Calculated properties

PBEsol gives FeSi-type chromium monogermanide a volume per atom of 13.0 Å³/atom.
r2SCAN gives NRuSc (P3, trigonal) a ΔH_f of -1.31 eV/atom.